Task: estimate the HSE result for a defect pair of a substitutional Be atom and a substitutional Mg atom (BeC–MgC) in C (space group Fd-3m, No. 227) (charge -1, spin 1/2, about Cs symmetry, nucleus: C with 3 C at 1.49 to 1.51 Å and 1 Mg at 1.94 Å, 2.83 Å from the atom with the most spin, mean of 2 alike).
Answer: isotropic ¹³C hyperfine coupling a 31.3 MHz, axial ¹³C hyperfine coupling b (A∥ = a + 2b) 12.0 MHz, net spin on the atom (in its Voronoi cell) 0.100 electrons, net s spin on the atom (in its PAW sphere) 0.006 electrons and net p spin on the atom (in its PAW sphere) 0.063 electrons

Q: What does PBEsol on HSE06 geometries give for F on C's site next to vanadium (V, which isn't a vacancy) on Si's site in 4H-SiC (space group P63mc) (4H polytype, charge +3, spin 1/2, on the quasi-cubic site of C and the quasi-cubic site of Si, about C1 symmetry, nucleus: C with 3 Si at 1.86 to 1.89 Å and 1 V at 1.91 Å, 1.91 Å from the atom with the most spin)?
A: The isotropic ¹³C hyperfine coupling a is -10.7 MHz, the axial ¹³C hyperfine coupling b (A∥ = a + 2b) is 1.13 MHz and the net spin on the atom (in its Voronoi cell) is -0.004 electrons.